DFT results

Compound	Symmetry	Method	Mean atomic volume [Å^3/atom]
cubic C1 Mn3 Sn1	Pm-3m, cubic	r2SCAN	13.7
rhombohedral Hg1 O3 Pb1	R-3c, rhombohedral	r2SCAN	14.1